crystal, system, functional, remark, result
MoF5 adsorbed on the Mo(110) surface precovered with 14.3 × 10^14 Al atoms/cm², slab area 1.12 × 10⁻¹⁴ cm² per cell, rev-vdW-DF2, an adsorbed state may be short-lived; it may split as it lands, "shortest Mo-Al distance (adsorbate Mo, surface Al) 2.33 angstrom; shortest F-Al distance (adsorbate F, surface Al) 1.82 angstrom; max. Mo-F bond length (adsorbate) 2.30 angstrom"
MoCl5(ads) on clean Al(111), "not dissociated, surface concentration 0.91E14 cm-2", rev-vdW-DF2, -, shortest adsorbate–surface Mo–Al distance 2.73 angstrom